Computed values

We ran r2SCAN meta-GGA on ScIrGa₂ [#63] and found that its heat of formation is -0.79 eV atom⁻¹.
When RbCaO3(O2)2 [Pm] is calculated with r2SCAN meta-GGA, the max. atomic moment is 0.33 Bohr magnetons, the magnetization is 0.08 T and the ferromagnetic stabilization energy relative to the lowest competing magnetic order is -5.5 meV per magnetic atom.
When Pt₃BrCl₅ [#4] is calculated with r²SCAN+rVV10, the heat of formation is -0.50 eV atom⁻¹.
When LiAlH₄ [#152] is calculated with DD-RSH-CAM, the theoretical bandgap energy is 8.62 eV.
We ran r2SCAN meta-GGA on CuAuO₂ [#166] (remark: the magnetic order is undecided) and found that its max. atomic moment is 0.91 Bohr magnetons and its spin polarization ratio at the Fermi energy (absolute value) is 13 %.
When Os2ReS4Cl3 [I4/m] is calculated with DFT (PBE), the net magnetic moment μ is 0.00 μB/atom.
When CaCl₂ [#225] is calculated with HSE06 hybrid DFT, the theoretical E_g (direct) is 6.29 eV and the density is 2.43 g/cc. Experimentally, CaCl2 (Pnnm) has a band gap of 10.5 eV (single crystal, XPS and quantum yield). Experimentally, CaCl2 (hydrophilite, Pnnm) has a density of 2.15 g/cm³.
We ran r2SCAN meta-GGA on LaAuSn [#187] (ISPIN = 1) and found that its V/N is 26.7 Å3/atom.
We ran r²SCAN+rVV10 on Rb2HgNiCl6 [Fm-3m] and found that its max. atomic moment is 1.53 Bohr magnetons, its magnetization is 0.00 T and its ferromagnetic stabilization energy relative to the lowest competing magnetic order is -68 meV per magnetic atom.
We ran DFT (PBE) on Nb₂Bi [#139] and found that its density is 10.61 g/cc, its decomposition energy ΔE_d (compound minus competing phases) is 193 meV/atom, its E_coh per atom is 5.31 eV atom⁻¹ and its electronic density of states at the Fermi level N(E_F) is 1.03 per eV per atom.
We ran DFT (PBE) on MgSO4 [Cmcm] and found that its heat of formation is -1.92 eV atom⁻¹. When it is measured, the formation enthalpy is -1284.9 kJ/mol (298 K).
We ran DFT (PBE) on Ta₇Te₄ [#119] and found that its V/N is 27.3 Å3/atom.
When Sr2LuPaO6 [P21/c] is calculated with r2SCAN meta-GGA, the V/N is 15.0 Å3/atom.
We ran HSE06 hybrid DFT on TlAgLu2Se4 [R-3m] and found that its theoretical E_g (direct) is 2.90 eV.
When SrCa [#221] is calculated with DFT (PBE), the heat of formation is 0.03 eV atom⁻¹.
We ran HSE06 hybrid DFT on Zn₂SiSe₄ [#121] and found that its net magnetic moment μ is 0.00 μB/atom.